{"formula": "In3Ga2P2As3", "sg": "R3m, no. 160", "xc": "rSCAN", "remark": "doubtful: it includes the strain energy of another functional's geometry", "formation energy [eV/atom]": -0.4}